DFT results

With HISS, we obtain for the KMgSbCl6 (11-20) surface in P312, No. 149 (film 13.4 angstroms in thickness) an E_vac − E_CBM of 3.03 eV.